Calculated properties

[WC] SrLaRu2Si2 [P4mm], neutral missing lanthanum atom, 24-atom simulation cell: D(E) averaged from about 0.4 eV below to about 0.4 eV above EF = 0.552 states/eV per atom
[HSE06] YNiCuZn [R3m]: D(E) averaged from about 0.4 eV below to about 0.4 eV above EF = 0.446 states/eV per atom
[PBEsol] SnGe2 [Pmm2]: D(E) averaged from about 0.4 eV below to about 0.4 eV above EF = 0.097 states/eV per atom
[r2SCAN] Lu5Ge3O [P63/mcm], neutral O vacancy, 36-atom cell: D(E) averaged from about 0.4 eV below to about 0.4 eV above EF = 0.342 states/eV per atom
[rev-vdW-DF2] L12 trinickel silicide, rhenium substituting for silicon, 12.5% Re-doped: D(E) averaged from about 0.4 eV below to about 0.4 eV above EF = 0.646 states/eV per atom
[PBEsol] Cu2SnTe3 [Cm], iodine substituting for tellurium (next to 3 Cu and 1 Sn), 1/15 substitution: D(E) averaged from about 0.4 eV below to about 0.4 eV above EF = 0.292 states/eV per atom
[vdW-DF2] BaBi4O6Cl2 [I4/mmm], neutral missing bismuth atom (site 1 of 2), 26-atom simulation cell: D(E) averaged from about 0.4 eV below to about 0.4 eV above EF = 0.747 states/eV per atom
[PBEsol] IrIn2 [I4/mcm]: D(E) averaged from about 0.4 eV below to about 0.4 eV above EF = 0.529 states/eV per atom
[vdW-DF-cx] ZrTi2PdO [I4/mcm], neutral zirconium antisite on the titanium site, 30-atom simulation cell: D(E) averaged from about 0.4 eV below to about 0.4 eV above EF = 0.794 states/eV per atom
[MS-PBEl] Mg5Sc6Al [Cmmm]: D(E) averaged from about 0.4 eV below to about 0.4 eV above EF = 0.879 states/eV per atom
[PBEsol] Ti3Mo3Al2 [R32], W substituting for Mo, 1 in 12: D(E) averaged from about 0.4 eV below to about 0.4 eV above EF = 1.087 states/eV per atom
[HISS] Y3AsS2 [Immm], neutral interstitial boron atom, 30-atom simulation cell: D(E) averaged from about 0.4 eV below to about 0.4 eV above EF = 0.295 states/eV per atom